Computed values

gaseous Hf(NMe2)3(OAc), name: (acetato)tris(dimethylamido)hafnium
functional: PBE0-D3(BJ)//ωB97X-D3(BJ)
remark: not checked against measurements
vertical IE: 7.13 eV
adiabatic ionization energy: 6.59 eV